First-principles data

Calculations on the reaction Rh(acac)* → Rh(CH3C(O)CHC(CH2)O)* + H* on Rh(211) (acac: acetylacetonate) with rev-vdW-DF2 (remark: this method puts whole depositions too far uphill) yield a reaction energy (each species adsorbed separately) of -0.56 eV.
With DFT (r2SCAN), we obtain for a Zn atom (bonded to 5 O; 2.68 Å from the defect) at interstitial H (charge +1; as a hydroxyl; nearest metals Zn at 2.4 Å, Ga at 2.5 Å, Zn at 2.7 Å, Zn at 2.7 Å and Zn at 2.7 Å) in amorphous phase of In-Ga-Zn-O with 1:1:4 cation stoichiometry (remark: not checked against measurements; a learned potential made the glass; includes a lasting rearrangement of the glass; without the cell's charged background, about 0.2 eV higher per unit of positive charge; with the core hole its sign may differ) an initial-state Zn 1s binding-energy shift (relative to its element's mean in the defect-free film) of -0.09 eV and an initial-state Zn 1s binding-energy shift (relative to the same atom without the defect) of 0.09 eV.
Calculations on N on O's site in amorphous In-Ga-Zn oxide (In:Ga:Zn = 1:3:2) (at an O site originally bonded to Ga at 1.87 Å, In at 2.07 Å, In at 2.07 Å, Fermi level at the conduction band minimum, against ½N2 and ½O2) with HSE06 (relaxed in HSE06) (remark: a learned potential made the glass; not checked against measurements, and a related check on crystals missed; one site in one model) yield a formation energy (charge +1) of 6.57 eV, a formation energy (charge 0) of 4.62 eV and a formation energy (charge -1) of 3.97 eV.
With transition-state theory on rev-vdW-DF2//r2SCAN+rVV10, we obtain for the reaction SiH4(g) → SiH3* + H* (dissociative adsorption) at the two atoms of one dimer (bare Si and bare Si) on clean Si(001)-(2×1) with a single subsurface Ge dopant atom just under the site (cell cross-section 2.36 nm² parallel to the surface) (remark: r2SCAN+rVV10 missed its lab check on barriers) a log10 of the rate constant of crossing the barrier in s⁻¹ (from the adsorbed state, 800 °C) of 10.6.